Simulation summary

Crystal; Symmetry; System; Method; Remark; Result
Al3Sc(111) / TaN(0001) (WC type, Ta-terminated) coincidence interface containing interstitial N; -; one solute atom per 0.87 nm², matched at 1:4 surface cells, rotated by 0°, TaN strained by -1.6% and -1.6%; RPBE; "the same calculation in r2SCAN missed its lab check; an idealized interface, with no sites tried inside the TaN; the conductor would break within itself first"; ΔW_sep per solute atom (Rice-Wang), solute on the TaN fracture surface, negative for embrittlement -1.81 eV
alpha-quartz silicon(IV) oxide; P3_221; Si-site Nb (Nb_Si), in its lowest form at each charge; HSE06; not checked against measurements; V_rel (q = 0) 17.5 Å³
Mo(CH2CHCH2)(a) → Mo(a) + CH2CHCH2(a) on the (321) face of molybdenum; -; -; harmonic transition-state theory on optB88-vdW//rev-vdW-DF2; "the same calculation in rev-vdW-DF2 missed its lab check on barriers; the barrier may be too low, as DFT didn't follow the whole path"; "log10 k_f(200 °C) in s⁻¹ 6.6; log10 k_f(300 °C) in s⁻¹ 7.7; log10 k_f(400 °C) in s⁻¹ 8.6; 300 °C reverse rate constant per site at unit coverages, log10(k/s⁻¹) 6.8"
bare Cu(111); -; ordered monolayer of the carboxylic acid C7H5F9O2 (R-COOH → RCOO* + ½ H2, R = 1H,1H,2H,2H-perfluorohexyl), 3.04 molecules per nm², 1 per cell; rev-vdW-DF2; "this kind of calculation missed its lab check; such tilts were far too large"; θ_tilt of the chains (vs surface normal) 52 deg